Simulation summary

Q: What does r2SCAN+rVV10 give for SiCl4 adsorbed on bare Si0.5Ge0.5(100), with buckled dimers (p(2×2)) (1.22 nm² cell) (remark: one random arrangement of the alloy)?
A: The shortest distance from the molecule's Cl to the surface's Si is 3.36 Å.